According to r2SCAN with HSE06 band edges, interstitial Pd in alpha-Al2O3 [R-3c] (remark: a lower state may be missing; less sure for a partly filled d or f shell; an unsure finite-size correction; the host's gap may be too narrow) has a transition level above valence band (+2/+1) of 3.69 eV and a transition level below conduction band (+2/+1) of 4.42 eV.
According to HSE06, vanadium on Mo's site beside a vacancy of S in free-standing monolayer 2H-MoS2 (remark: such values missed their lab check) has a transition level above valence band (+1/0) of -0.06 eV, a transition level below conduction band (+1/0) of 2.28 eV, a transition level relative to the vacuum level (+1/0) of -6.43 eV, a transition level above valence band (0/-1) of 1.04 eV, a transition level below conduction band (0/-1) of 1.19 eV and a transition level relative to the vacuum level (0/-1) of -5.34 eV.
At the HSE06 + a hydrogenic model with r2SCAN's band mass level, a H_{i} center in orthorhombic N5Ta3 (remark: a lower state may be missing) shows a transition level above valence band (+1/0) of 2.27 eV and a transition level below conduction band (+1/0) of 0.00 eV.
At the r2SCAN level, C on Al's site in wurtzite AlN [P63mc] (in its lowest form at each charge) (remark: not checked against measurements) shows a transition level above valence band (0/-1) of 3.46 eV, a pressure coefficient of the transition level's height above the valence band (0/-1) of 7 meV/GPa and a pressure coefficient of the transition level's depth below the conduction band (0/-1) of 35 meV/GPa.
At the dielectric-dependent range-separated hybrid r2SCAN level, Hf interstitial inside the layer of free-standing monolayer 1T-HfSe2 (remark: such values missed their lab check) shows a transition level above valence band (+2/+1) of 1.15 eV, a transition level below conduction band (+2/+1) of 0.91 eV and a transition level relative to the vacuum level (+2/+1) of -5.34 eV.
According to DD-RSH-CAM, vanadium (V, which isn't a vacancy) on Al's site in Al7BN8 [Cm] (an ordered alloy, on the 4b site with 4 N neighbours at a mean 1.90 Å) (remark: less sure for a partly filled d or f shell; a charge may not be stable; the carriers may be the host's own; this method missed its lab check) has a transition level above valence band (-2/-3) of 5.73 eV, a transition level below conduction band (-2/-3) of 0.18 eV, a transition level above valence band (-3/-4) of 5.85 eV and a transition level below conduction band (-3/-4) of 0.06 eV.
At the rev-vdW-DF2 level, Pd_W in free-standing monolayer 2H-WS2 (remark: an unsure charge correction; such values missed their lab check) shows a transition level above valence band (-1/-2) of 2.42 eV, a transition level below conduction band (-1/-2) of -0.55 eV and a transition level relative to the vacuum level (-1/-2) of -3.51 eV.
At the G0W0@r2SCAN + r2SCAN+rVV10 relaxation energies level, a Sb_{Se} center in monoclinic As2Se3 [P21/c] (4e Wyckoff site, 2 As neighbours, mean distance 2.45 Å) (remark: a charge may not be stable; not converged with the cell's size; not checked against measurements) shows a transition level above valence band (+3/+1) of 0.00 eV.